Simulation summary

crystal & space group & case & theory & remark & result \\
\hline
HfZrAg & I4mm & - & r2SCAN+SOC & - & N(E) within ~0.2 eV of E$_{F}$ 0.434 states/eV per atom; ⟨v$_{F}$⟩ 4.522 10⁵ m/s \\
rhombohedral ScCu$_{4}$P$_{2}$ (scandium copper phosphide) & R-3m, no. 166 & (11-20) slab, 3.9 Å thick layer & r2SCAN & - & N(E) within ~0.2 eV of E$_{F}$ 0.478 states/eV per atom \\
tetragonal MnAu$_{4}$Ag intermetallic & P4/mmm, no. 123 & (101) slab, 12.5 Å thick layer & WC & not the ground state & N(E) within ~0.2 eV of E$_{F}$ 0.375 states/eV per atom; highest spin moment of any atom 4.065 μB \\
(11-20) hexagonal ordered Hf$_{0.5}$Zr$_{0.5}$N surface & P6$_{3}$/mmc, no. 194 & 6.3 Å thick layer & r2SCAN & - & N(E) within ~0.2 eV of E$_{F}$ 0.245 states/eV per atom \\